First-principles data

LiRuIn2 [Fm-3m] / anisotropic Eliashberg theory in PBEsol / superconducting temperature by anisotropic Eliashberg theory: 0.0 K
K2Pb7 [P-3m1, No. 164] / anisotropic Eliashberg theory in PBEsol / superconducting temperature by anisotropic Eliashberg theory: 3.1 K
PbPdTe [P2_13, No. 198] / anisotropic Eliashberg theory in PBEsol / superconducting temperature by anisotropic Eliashberg theory: 0.0 K
Rh2Pd2Be3Al [P4/mmm] / anisotropic Eliashberg theory in PBEsol / superconducting temperature by anisotropic Eliashberg theory: 0.0 K